SmMn6Sn6 (10-10) (P6/mmm); RPBE; surface energy 0.89 J/m^2
LuAlO3 (10-10) (P6_3cm); DFT (r2SCAN); surface energy 1.24 J/m^2
TaIr2Zn (213) (I4/mmm); DFT (r2SCAN); surface energy 2.63 J/m^2
Hf2N2S (01-12) (P-3m1); DFT (r2SCAN); surface energy 1.22 J/m^2
BeSiAsP (I212121), (012) surface; r2SCAN+rVV10; surface energy 1.29 J/m^2
Hg3Cd8MoTe12 (10-1) (P1); r2SCAN+rVV10; surface energy 0.33 J/m^2
PrSnGe (010) (Cmcm); r2SCAN+rVV10; surface energy 1.05 J/m^2
AlSb (211); DFT (r2SCAN) (remark: may be polar); surface energy 0.90 J/m^2
AgCu2AsTe4 (102) (I-42m); r2SCAN+rVV10; surface energy 0.41 J/m^2
Ba8Rh7SbF40 (11-2) (P-1); DFT (r2SCAN) (remark: may be polar); surface energy 0.58 J/m^2
Ca3MoO6 (11-1) (P2_1/c); DFT (r2SCAN); surface energy 1.09 J/m^2
BaCu9Si4 (001) (I4/mcm); DFT (r2SCAN); surface energy 1.22 J/m^2
YMn7O12 (Im-3), (310) surface; DFT (r2SCAN); surface energy 1.23 J/m^2
Pd7Au5 (001) (P-4m2); DFT (r2SCAN); surface energy 1.46 J/m^2
Y3In5 (112) (Cmcm); DFT (r2SCAN); surface energy 0.98 J/m^2
Ti6Co7Ga16 (101) (I4/mmm); DFT (r2SCAN); surface energy 1.60 J/m^2
Nb15OsB16 (111) (Cmm2); DFT (r2SCAN); surface energy 3.29 J/m^2
TiReB (131) (Cmcm); DFT (r2SCAN); surface energy 3.42 J/m^2
Ta2Cu (I4/mcm), (110) surface; DFT (r2SCAN); surface energy 2.80 J/m^2
CaPtAl (Pnma), (201) surface; DFT (r2SCAN); surface energy 1.08 J/m^2
Sc4Ti3SnO14 (11-20) (R-3m); DFT (r2SCAN) (remark: perhaps lowered by a distortion); surface energy 1.17 J/m^2
CuAuGa2O4 (P-6m2), (20-21) surface; DFT (r2SCAN) (remark: may be polar); surface energy 1.07 J/m^2
Sr8GaAl11O24Se2 (112) (P-4); DFT (r2SCAN); surface energy 1.31 J/m^2
K2GeTe4 (110) (P2_1/c); r2SCAN+rVV10; surface energy 0.24 J/m^2
stannite Cu2ZnSiS4 (001); DFT (r2SCAN); surface energy 0.51 J/m^2
CaGe4O9 (C2), (100) surface; DFT (r2SCAN); surface energy 1.16 J/m^2
ThPdGa5 (P4/mmm), (102) surface; DFT (r2SCAN); surface energy 1.07 J/m^2
SrNb2O6 (101) (Pnma); DFT (r2SCAN); surface energy 0.95 J/m^2
ScTi2Co3 (111) (P4/mmm); DFT (r2SCAN); surface energy 2.34 J/m^2
BaSrInSbO6 (F-43m), (311) surface; DFT (r2SCAN) (remark: may be polar); surface energy 1.35 J/m^2
AgIn3As2Te2 (P-4m2), (001) surface; DFT (r2SCAN); surface energy 0.21 J/m^2
MnGa15Bi8P8 (22-1) (C2); r2SCAN+rVV10; surface energy 0.71 J/m^2